Calculations on RuO4 adsorbed on a full inhibitor layer of trichloro(propyl)silane (bound by Si(nPr)Cl3 → SiC3H7Cl2* + Cl*; 1.7 per nm²) on TiN (100), bare (1.78 nm² cell) with transition-state theory on optB88-vdW//r2SCAN+rVV10 (remark: not checked against measurements; its electronic state is in doubt; with estimated vibrations) yield a k_B T² d ln k_des/dT for molecular desorption at 250 °C of 5.45 eV, a common logarithm of k_des in s⁻¹ for the molecularly adsorbed species leaving intact at 150 °C of -47.2, a common logarithm of k_des in s⁻¹ for the molecularly adsorbed species leaving intact at 250 °C of -34.7 and a common logarithm of k_des in s⁻¹ for the molecularly adsorbed species leaving intact at 350 °C of -26.3.
With transition-state theory on rev-vdW-DF2//r2SCAN+rVV10, we obtain for tetrakis(dimethylamido)hafnium adsorbed on a full inhibitor layer of hexanethiol (bound by HexSH → C6H13S* + ½ H2; 5.7 per nm²), less one molecule per cell, on clean Ru(0001) surface (1.57 nm² cell) (remark: not checked against measurements; with estimated vibrations) a common logarithm of k_des in s⁻¹ for the molecularly adsorbed species leaving intact at 150 °C of 12.7.
With RPBE//rev-vdW-DF2, we obtain for the reaction 2 Al(C2H5)3(g) + 1/2 [NiCl2]2(g) → Ni(s) + 2 Al(C2H5)2Cl(g) + C2H4(g) + C2H6(g) (remark: this method missed its lab check, putting depositions too far uphill) a reaction energy without zero-point or thermal corrections of -3.02 eV, a reaction Gibbs energy at 200 °C with all gaseous species at partial pressures of 1 bar of -3.86 eV, a reaction Gibbs energy at 300 °C with all gaseous species at partial pressures of 1 bar of -4.02 eV and a reaction Gibbs energy at 400 °C with all gaseous species at partial pressures of 1 bar of -4.18 eV.
Calculations on gaseous MgI(OH)⁺ (doublet, cation of: hydroxoiodomagnesium) with ωB97X-D3(BJ) yield a zero-point energy correction of 0.356 eV, a lowest harmonic frequency of 57 1/cm and a max. harmonic vib. freq. of 4052 1/cm.